DFT results

Hf at the Σ3 (111)[1-10] symmetric tilt grain boundary in bcc Mo, one solute atom per 0.69 nm² | DFT-PBEsol (remark: the same calculation in r2SCAN missed its lab check) | segregation energy from a substitutional site in bulk Mo (negative if bound) (most stable site) -0.33 eV